Calculated properties

Compound & Symmetry & System & Theory & Remark & Result \\
\hline
a-InGaZnO (In:Ga:Zn = 4:1:1) & - & O atom (of a hydroxyl; neighbours Zn at 2.05 Å (which has 4 O), In at 2.16 Å (6 O), In at 2.16 Å (6 O); H at 1.015 Å; 1.01 Å from the defect) at interstitial H (charge +1; as a hydroxyl; nearest metals Zn at 2.2 Å, Zn at 2.3 Å, In at 2.7 Å, In at 2.7 Å and In at 2.8 Å) & LAK with a full core hole on r²SCAN geometries & such values missed their lab check; a learned potential made the glass; includes a lasting rearrangement of the glass & shift in the O K-edge absorption threshold with respect to the same atom without the defect 1.60 eV; ΔE$_{centroid}$ (O K-edge XAS, relative to the same atom without the defect) 1.25 eV \\
ZnInGaO$_4$ & R3m & substitutional sodium on the indium site (NaIn) & HSE06 & a further charge may be stable & highest stable charge state 0.00 e; minimum stable charge q$_{min}$ -2 e \\
gas-phase reaction Sn(CH2Ph)Cl3 → SnCl3 + CH2Ph & - & - & a collision-limit estimate on r²SCAN-D4//PBE0-D3(BJ) & not checked against measurements & upper limit of log10 k∞ (k∞ in s⁻¹) at 200 °C -2.9; upper limit of log10 k∞ (k∞ in s⁻¹) at 300 °C 1.1; upper limit of log10 k∞ (k∞ in s⁻¹) at 400 °C 3.9 \\
Ru$_2$Si & Pnma & freestanding 0.44-nm-thick (100)-oriented thin film, conduction along [010] at 300 K, partitioned by atomic-sphere projection weights, slab of 10 atomic layers cleaved to leave Ru 0.18 Å above the underlying Si plane on each face & r²SCAN & magnetic here, unlike the bulk, perhaps spuriously; functionals differ widely on its moments; a lower magnetic state may have been missed & relative contribution of atomic layer 1 from the top (ruthenium) to the ballistic conductance 19.2 %; relative contribution of atomic layer 2 from the top (silicon) to the ballistic conductance 1.1 %; relative contribution of atomic layer 3 from the top (silicon) to the ballistic conductance 0.9 %; relative contribution of atomic layer 4 from the top (ruthenium) to the ballistic conductance 11.4 %; relative contribution of atomic layer 5 from the top (ruthenium) to the ballistic conductance 17.4 % \\
an O vacancy in amorphous In-Zn oxide (In:Zn = 2:1) & - & mean over 7 sites with 3 In + 1 Zn around the O site & HSE06 & a learned potential made the glass; probably too shallow; leaves out levels buried in the valence band; some of its traps are shallow in r2SCAN, and may ionise in a larger cell & ε$_{def}$ − E$_{CBM}$ (occupied Kohn-Sham level), q = 0 -0.56 eV \\
dissociation step *SiH$_2$CH$_3$ → *CH$_3$ + *SiH$_2$ on the (110) facet of CoSi$_2$ terminated by both Co and Si & - & - & optB88-vdW//rev-vdW-DF2 & not checked against measurements & ΔE of reaction with adsorbates at infinite separation 0.39 eV \\
H adatom on Mo(110) precovered with 14.3 Si atoms per nm² & - & A = 1.12 nm² & r²SCAN+rVV10//rev-vdW-DF2 & the same calculation in rev-vdW-DF2 missed its lab check on clean surfaces & formation energy referenced to gas-phase H$_2$ -0.46 eV; adsorption energy penalty vs. the clean surface (positive = weaker binding) 0.35 eV \\
bare (100)-oriented silicon surface with asymmetric dimers in a primitive (2×2) pattern & - & surface Si atom (bonded to 3 Si, and to O of the adsorbate; 0.4 Å below the adsorbate-free surface's top heavy atom; one of 2 alike) beside intact adsorbed SO2, adsorbate coverage of 0.85 per nm² & HSE06 ΔSCF on r²SCAN+rVV10 geometries & its lab check passed, but had no case like this & Si 2p3/2 binding energy (referenced to the vacuum level of the adsorbate-free surface, calibrated to one measured line) 104.89 eV; E$_B$(Si 2p3/2) − E$_B$(substrate Si 2p3/2) 0.60 eV \\
amorphous In-Ga-O with In:Ga = 2:1 & - & O atom (bonded to 2 In and 2 Ga at 1.86 to 2.49 Å), quenched sample no. 1, free of defects & r²SCAN & such values missed their lab check; a learned potential made the glass; the sign means little, as η is near 1 & C_Q(¹⁷O) 4.04 MHz; quadrupolar asymmetry parameter η$_Q$ 0.94 \\
O-site N dopant in amorphous InGaZnO (In/Ga/Zn = 2/2/1) & - & on a host O site, original nearest neighbours Ga (1.82 Å), Ga (1.86 Å) and Zn (1.95 Å) & HISS & a learned potential made the glass; not checked against measurements, and a related check on crystals missed; a single hole may be bound too weakly; one site in one model & effective correlation energy U_eff 1.25 eV \\
hydrogen interstitial close to the amorphous HfO$_2$/amorphous InGaZn$_4$O$_7$ interface & - & site in a-InGaZn$_4$O$_7$ at 1.1 Å from interface no. 1, bound to 1 O in the +1 state and to 1 Hf plus 1 Zn in the -1 state & HSE06 & one site in one model & net spin moment of the cell at charge +1 0.00 μB; length of the shortest bond formed by the H atom, with O, charge state +1 0.968 Å; IAO partial charge on H (charge state +1) 0.34 e \\
vacancy-compensated Nd-doped Pca2₁ HfO$_2$, Nd on 6.25% of cation sites and vacancies on 1.56% of O sites & - & fully relaxed, one Hf$_{30}$Nd$_2$O$_{63}$ SQS, lowest unconstrained polarization switching pathway found for 32 f.u. & r²SCAN+rVV10 & 4f levels left out & volume per cation at the transition state 33.33 Å3; theoretical band gap (at the transition state) 3.99 eV \\
surface of dried amorphous SiO$_2$, with exposed Si atoms under strain and 1.4 free OH per square nanometre & - & surface Si atom (bonded to 4 O, and to C of the adsorbate; 1.0 Å below the adsorbate-free surface's top heavy atom) beside intact adsorbed AlMe3, adsorbate coverage of 0.69 per nm² & r²SCAN+rVV10 & one small patch, and a learned potential made the glass; the surface is metastable, as it has a lower form; partly dissociated, with a bond stretched by over 18%; at best metastable, as a reacted form is lower & shortest Si–O bond length 1.68 Å; longest Si–O bond length 1.87 Å; Si–C(ads) bond length 1.91 Å \\
gaseous SiH3SiHCl2 & - & - & ωB97X-D3(BJ) & - & permanent electric dipole moment (μ) 1.58 D \\
InAs (F-43m) with Zn replacing 3.12% of the In atoms (5.6×10²⁰ cm⁻³) & - & neutral dopants in a periodic supercell, lattice constants fixed at the undoped r2SCAN+rVV10 values, without SOC & r²SCAN & not checked against measurements & Fermi energy below the valence band edge for jellium doping of the pure host to the same hole density 0.181 eV \\
Ce-doped t-HfO$_2$ (P42/nmc, 6.25% Ce on cation sites) & - & polar-phase (111) in-plane lattice, ε$_∥$ = -3%, this phase in its lowest-energy epitaxial orientation, single quasirandom Hf$_{30}$Ce$_2$O$_{64}$ supercell & r²SCAN+rVV10 & the tetragonal cell is distorted, and is tetragonal only on average & crystallographic density 10.056 g/cm^3; effective polar phonon wavenumber 309 cm-1 \\
Zr3In & Pm-3m & r2SCAN structure & GGA-PBEsol & - & mean Fermi velocity v$_F$ 4.14 ×10⁵ m/s \\
(O$_2$)_i in amorphous In–Ga–Zn–O (In:Ga:Zn = 2:1:1) & - & charge -1, as a superoxide ion, with O bonded to In at 2.30 Å, In at 2.45 Å, and O bonded to no metal & r²SCAN & a learned potential made the glass & O–O bond distance 1.324 Å; highest harmonic wavenumber of the defect with the host atoms frozen 1158 cm-1; average net Bader charge on that O -0.38 e \\
CuAu-type In$_{0.5}$Ga$_{0.5}$As & - & substitutional carbon on the arsenic site (CAs), In and Ga in alternate (001) planes (the real alloy is mostly random), charge -1, C2v symmetry, local vibrational mode: the 3rd highest of 3 & r²SCAN & - & harmonic wavenumber ν̃ 512 cm-1; vibrational wavenumber in the harmonic approximation using a cell with 64 sites and a single k point 503 cm-1; harmonic LVM frequency (defect carbon as ¹³C instead of ¹²C) 493 cm-1 \\
the reaction cyclo[CCH2CH2CHCHCH2CH2CH]* + O* → cyclo[CCCH2CH2CHCHCH2CH2]* + OH* on Ru(0001) & - & - & harmonic transition-state theory on rev-vdW-DF2 & this method missed its lab check on barriers & base-10 logarithm of the per-site forward rate constant in s⁻¹ at 200 °C and unit coverages 2.2; base-10 logarithm of the per-site forward rate constant in s⁻¹ at 300 °C and unit coverages 4.2; base-10 logarithm of the per-site forward rate constant in s⁻¹ at 400 °C and unit coverages 5.5; log10 of the backward rate constant in site⁻¹ s⁻¹ at 300 °C and unit coverages 5.2 \\
bare TiN(100) surface & - & reaction Mo(PhEt)2 → Mo(PhEt)* + PhEt* (Mo(PhEt)2 = bis(ethylbenzene)molybdenum) at a full inhibitor layer of butanethiol (bound by BuSH → C4H9S* + ½ H2; 5.6 per nm²), in-plane cell area 1.78 nm², pressure of the gas 10 Pa & transition-state theory on optB88-vdW//r²SCAN+rVV10 & not checked against measurements; a structure isn't fully relaxed; from a constrained structure, not a true saddle; its electronic state is in doubt; the inhibitors move aside, over an unknown barrier; the reference layer relaxed to a lower form; with estimated vibrations & log10 of the rate constant from the adsorbed state in s⁻¹ at 250 °C -82.6 \\
gaseous GeCl4 & - & name: germanium tetrachloride & binary-encounter-Bethe (BEB) theory on Hartree-Fock orbitals with an ωB97M-V threshold & - & maximum total ionisation cross section by electron impact 14.5 Å² \\
a shorted capacitor of tetragonal (P4mm) BaTiO3 (001) between RuO2-ended SrRuO3(001) electrodes & - & 25 cation planes thick, ending in BaO, cubic perovskite SrRuO3 strained to fit the film, abrupt single-domain model & LDA on r²SCAN+rVV10 geometries & the same calculation in r2SCAN+rVV10 missed its lab check; sensitive to spin; a band edge is near the Fermi level in r2SCAN+rVV10, so carriers may spill into the film; includes any change in the interface's bonding & n-type Schottky barrier for P away from the electrode relative to P toward it 0.81 eV \\
gaseous SeHCl & - & name: chlorohydridoselenium & r²SCAN-D4//ωB97X-D3(BJ) & this method's mean absolute error is over its lab check's limit & electron affinity E(optimized neutral) − E(optimized anion) 1.86 eV \\